Computed values

[r²SCAN] monoclinic Pd-Pt-Ni compound PdPt2Ni12 in #12 (remark: doubtful: it includes the strain energy of another functional's geometry): ΔH_mix relative to PdNi4 (R-3m) and PtNi4 (R-3m) = -2.689 meV per atom